Computed values

tetragonal (P42/nmc) Hf0.5Zr0.5O2 co-doped with 3.12 at.% Lu and 3.12 at.% Ta (cation basis), fully relaxed, single Hf15Zr15LuTaO64 SQS by r2SCAN+rVV10 => effective coordination number around Lu 7.5, average first-shell bond length of Lu 2.263 Å, effective coordination number around Hf 6.6, average first-shell bond length of Hf 2.140 Å, effective coordination number around Zr 6.7, average first-shell bond length of Zr 2.152 Å
P42/nmc tetragonal ZrO2, Lu on 12.5% of cation sites, compensating O vacancies on 3.12% of O sites, fully relaxed, single Zr28Lu4O62 SQS by r2SCAN+rVV10 => effective coordination number around Lu 7.7, average first-shell bond length of Lu 2.291 Å, effective coordination number around Zr 6.8, average first-shell bond length of Zr 2.157 Å, effective coordination number around O 3.5, average first-shell bond length of O 2.172 Å
monoclinic (P21/c) ZrO2 with Lu on 3.12% of the cation sites and Ta on 3.12% of the cation sites, stress-free, one quasi-random Zr30LuTaO64 cell by r2SCAN+rVV10 => effective coordination number around Lu 6.8, average first-shell bond length of Lu 2.223 Å, effective coordination number around Zr 6.7, average first-shell bond length of Zr 2.142 Å, effective coordination number around Ta 6.6, average first-shell bond length of Ta 2.046 Å
polar Pca2₁ ZrO2 containing Lu on 6.25% of cation sites together with compensating O-site vacancies on 1.56% of O sites, (001) thin film under +2% biaxial strain, one quasirandom Zr30Lu2O63 supercell by r2SCAN+rVV10 => effective coordination number around Lu 6.3, average first-shell bond length of Lu 2.235 Å, effective coordination number around Zr 6.5, average first-shell bond length of Zr 2.154 Å, effective coordination number around O 3.3, average first-shell bond length of O 2.158 Å